Computed values

* Pd2Bi3Se (P-3m1): r2SCAN+rVV10 net magnetic moment μ 0.00 μB/atom
* Zr15O29(TeO3) (P1): PBE0 net magnetic moment μ 0.00 μB/atom